{"formula": "Mg2(SeO3)F2", "sg": "Pnma", "xc": "r2SCAN meta-GGA", "calculated minimum direct energy gap [eV]": 5.81}
{"formula": "ferroelectric LiNbO3", "sg": "R3c", "xc": "r2SCAN meta-GGA", "calculated minimum direct energy gap [eV]": 4.07, "experimental value": "smallest direct gap 3.9 eV (single crystal, 298 K, direct transition)"}